DFT results

SrCdO2 (R-3m)
functional: HSE06
magnetization M: 0.00 μB per atom

ordered CsIn0.5Ga0.5F3 (Fm-3m)
functional: r2SCAN
average volume per atom: 18.9 Å³/atom

LaPtAl (I41md)
functional: r2SCAN
remark: the magnetic order is undecided
magnetization M: 0.06 μB per atom

CuIn5Po8 (P-42m)
functional: r2SCAN+rVV10
magnetization M: 0.00 μB per atom

Sm3MgC (Pm-3m)
functional: r2SCAN
density ρ: 6.06 g/cc
formation energy ΔEcp relative to the most competing phases: 37 meV/atom
electronic DOS g(EF): 0.77 per eV per atom

LiSrSF (P4/nmm)
functional: HSEsol
ΔEf: -2.69 eV atom⁻¹

Cs3Au3P2 (R-3m)
functional: r2SCAN+rVV10
density ρ: 6.99 g/cc
formation energy ΔEcp relative to the most competing phases: -64 meV/atom
crystal binding energy relative to isolated atoms: 3.21 eV atom⁻¹

(S4)(BBr4)2 (P-1)
functional: r2SCAN+rVV10
magnetization M: 0.00 μB per atom

BeTe (beryllium telluride) (F-43m)
functional: AFQMC on cohesion (against r2SCAN+rVV10)
ΔE_coh (AFQMC − DFT): -0.17 eV atom⁻¹

Mg2SbI (P-3m1)
functional: r2SCAN+rVV10
average volume per atom: 29.7 Å³/atom

Eu2PtPCl (R3m)
functional: r2SCAN
ΔEf: -1.72 eV atom⁻¹

Tl2SnSe2 (P-3m1)
functional: r2SCAN+rVV10
density ρ: 7.62 g/cc
crystal binding energy relative to isolated atoms: 3.14 eV atom⁻¹
electronic DOS g(EF): 0.043 per eV per atom

Te2Se (P1)
functional: r2SCAN+rVV10
magnetization M: 0.00 μB per atom

KAu2I3 (C2/m)
functional: r2SCAN+rVV10
density ρ: 5.70 g/cc
crystal binding energy relative to isolated atoms: 2.68 eV atom⁻¹

Sr2Fe4Cr2O11 (C2)
functional: r2SCAN+U
ΔEf: -2.19 eV atom⁻¹

Li14N5 (R-3m)
functional: r2SCAN
theoretical band gap Eg: 0.00 eV